Computed values

the reaction TiCpCl3* → Ti(cyclo[CCHCHCHCH])Cl3* + H* on Si/Ti-terminated C54-TiSi2(131) (axes a < b < c) by r²SCAN+rVV10//rev-vdW-DF2 (remark: this method puts whole depositions too far uphill; an adsorbate's ring lies on the surface, and has nearly left its metal; close to its periodic image, so may depend on the cell's size) => reaction energy with each species adsorbed separately -0.06 eV
reaction Pt(MeCp)(CH3)3* → Pt(MeCp)(CH3)2* + CH3* on Pt(111) by rev-vdW-DF2 (remark: this method puts whole depositions too far uphill; an adsorbate's ring lies on the surface, and has nearly left its metal) => reaction energy with each species adsorbed separately -2.09 eV
SiF₂N(CH₃)₂* dissociation to N(CH₃)₂* and SiF₂* on the mixed Ni/Si termination of NiSi(010) (b < a < c setting) by r²SCAN+rVV10//rev-vdW-DF2 (remark: not checked against measurements) => reaction energy with each species adsorbed separately 0.07 eV
H-Si(110) surface with each top Si atom singly terminated, etch step (*Si)(*SiH)SiF2 + F2(g) → (*Si)SiF3 + *SiHF (F2 breaking the Si-Si chain bond; once the site has reacted with 1 HF), 1.25 nm² cell by RPBE//r²SCAN+rVV10 (remark: not checked against measurements; the molecule's second half may instead land elsewhere or escape) => reaction energy from separated reactants to product -6.36 eV
Al(CH₃)* dissociation to Al* + CH₃* on the Al-terminated (101̄1) surface of Ni₂Al₃ by RPBE//rev-vdW-DF2 (remark: this method puts whole depositions too far uphill) => reaction energy with each species adsorbed separately -0.11 eV
hydroxylated anatase TiO₂(001) (4.7 terminal OH nm⁻²), reaction O-TiCl3* + O → O-TiOCl2* + Cl (ligand's substitution by a radical; following O-H* + TiCl4 → O-TiCl3* + HCl; the grafted Ti is bonded to one O and one OH of the surface), 1.28 nm² cell by ωB97M-V//r²SCAN+rVV10 (remark: not checked against measurements) => E(separated products) − E(separated reactants) -0.10 eV
SiH₂I₂(ads) → SiH₂I(ads) + I(ads) on NiSi₂(111) (Si termination, Cl precoverage 7.8 nm⁻²), 1.15 nm² cell by rev-vdW-DF2 (remark: not checked against measurements; the surface itself rearranges; the layer rearranges into a higher form than its reference, and a lower one may exist) => reaction energy with each species adsorbed separately 1.82 eV
InGaZnO₄ with an amorphous structure, reaction Ga-O + NH3 → Ga-NH2 + H-O of one molecule with one Ga-O bond, at one 1.84 Å bond picked as typical, with the attacked Ga bonded to 4 O, and the leaving O to 2 Ga and 1 Zn at angles of 118° and 122° to the bond by rev-vdW-DF2 on r²SCAN+rVV10 geometries (remark: the same calculation in r2SCAN+rVV10 missed its lab check on reaction energies; a learned potential made the glass; other bonds change too; the search is unsure in glasses with a metal; the attacked bond doesn't fully break) => ΔEr with respect to the isolated gas molecule and the empty glass host (exothermic if < 0) 2.21 eV